{"compound": "Cs₂HfTe₃", "space_group": "Cmcm, no. 63", "method": "r2SCAN+rVV10", "total magnetic moment per atom [μ_B/atom]": 0.00}
{"compound": "LaMoO₆Sb", "space_group": "Pnna, no. 52", "method": "r2SCAN", "total magnetic moment per atom [μ_B/atom]": 0.00}
{"compound": "Co₇GaLu₄", "space_group": "P3̄m1, no. 164", "method": "r2SCAN", "total magnetic moment per atom [μ_B/atom]": 0.78}
{"compound": "KAlTaO3F3", "space_group": "Ima2", "method": "r2SCAN", "total magnetic moment per atom [μ_B/atom]": 0.00}
{"compound": "AlNiP", "space_group": "F4̄3m, no. 216", "method": "r2SCAN", "total magnetic moment per atom [μ_B/atom]": 0.00}
{"compound": "Al₆Be₂Ru₃Sc", "space_group": "P6/mmm, no. 191", "method": "PBEsol", "total magnetic moment per atom [μ_B/atom]": 0.00}
{"compound": "PtBr2F2", "space_group": "P21/c", "method": "rev-vdW-DF2", "total magnetic moment per atom [μ_B/atom]": 0.00}
{"compound": "Cu₃₅Ge₄Ni", "space_group": "Pmm2, no. 25", "method": "PBEsol", "total magnetic moment per atom [μ_B/atom]": 0.00}
{"compound": "RbTaNb2O8", "space_group": "Cmcm", "method": "r2SCAN+rVV10", "total magnetic moment per atom [μ_B/atom]": 0.00}
{"compound": "GdGePb₁₅S₁₅", "space_group": "I4mm, no. 107", "method": "r2SCAN", "remark": "the magnetic order is undecided", "total magnetic moment per atom [μ_B/atom]": 0.24}
{"compound": "BiRh₄Te₇", "space_group": "R3, no. 146", "method": "r2SCAN", "total magnetic moment per atom [μ_B/atom]": 0.00}
{"compound": "GeS₄SeZr₂", "space_group": "P2₁/m, no. 11", "method": "r2SCAN", "total magnetic moment per atom [μ_B/atom]": 0.00}
{"compound": "AsCo₂Sb₃", "space_group": "P2₁, no. 4", "method": "r2SCAN+rVV10", "total magnetic moment per atom [μ_B/atom]": 0.00}
{"compound": "Te₁₁Zr₁₀", "space_group": "R3m, no. 160", "method": "r2SCAN", "total magnetic moment per atom [μ_B/atom]": 0.00}
{"compound": "B₄Ga₂Ta₃", "space_group": "Immm, no. 71", "method": "r2SCAN", "total magnetic moment per atom [μ_B/atom]": 0.00}
{"compound": "Li₂N₄ZnZr₂", "space_group": "P3m1, no. 156", "method": "HSE06", "total magnetic moment per atom [μ_B/atom]": 0.00}